Computed values

1. BaLaScHfO6 (R3): r²SCAN (remark: doubtful: the cell and its end members may not have kept one structure) alloy formation enthalpy from the R3 parent compounds BaLa2HfO6 and BaSc2HfO6 -12.90 meV/atom